We ran r²SCAN on In2AlGa3P6 (space group P1) and found that its static dielectric constant is 12.
When barium platinum gold antimonide (Ba3PtAu2Sb3) (space group R32) is calculated with r²SCAN, the calculated band gap is 0.0 eV.